Simulation summary

Bi3Se4, 2D form by DFT (r2SCAN) → work function 4.61 eV
(11-20)-oriented rhombohedral CrMnTe2 surface in R3m, film thickness 6.6 Å by DFT (PBEsol) → work function 4.76 eV
In in Fm-3m, (001) surface, 21.1 Å film by DFT (PBEsol) → work function 4.09 eV; vs measured: In (I4/mmm): work function = 4.09 eV (polycrystal, photoelectric effect)
W, slab model of the (110) surface, thickness ≈ 11 Å, Ag substituted for the outermost W by DFT (PBE) → work function 4.56 eV